DFT results

compound; symmetry; method; remark; computed energy band gap [eV]
HoTmO2(CN2); P3m1; HSE06 hybrid DFT; 4f levels left out; 5.2
FeP2O7; C2/m; HSE06 hybrid DFT; -; 2.0
zirconium vanadium oxide (Zr9VO20); P1; HSE06 hybrid DFT; -; 3.2
lanthanum copper silver silicide (La2CuAgSi2); P-6m2; HSE06 hybrid DFT; -; 0.0
NpI3Cl; Cmcm; HSE06 hybrid DFT; -; 1.9
Sc4As3P; Cmmm; HSE06 hybrid DFT; -; 0.0
NaPF6 (sodium hexafluorophosphate); Fm-3m; HSE06 hybrid DFT; -; 9.8
CaTi2O4-type iron(II,III) oxide; -; GW (G₀W₀@HSE06); -; 1.3